First-principles data

| compound | symmetry | system | method | WF [eV] |
|---|---|---|---|---|
| Ti3RhZn2 | P4mm | (110) surface, 6.6 Å film | r2SCAN+D3(BJ) | 4.60 |